Computed values

[DFT-r2SCAN] Ba3IrO5 [Immm], (121) surface: surface energy γ = 0.8 J/m²
[r2SCAN+rVV10] Y4GaTe3 [P2/c, no. 13]: intermediate-to-maximum principal plasma frequency ratio = 0.95, solar absorptance of a flat surface = 62 %, visible light transmittance of a film 10 nm thick = 46 %, localised surface plasmon Q factor (−ε1/ε2) for 633 nm light = 0.00, reflectance (633 nm) = 36 %, reflectance difference between polarizations at 633 nm = 6 points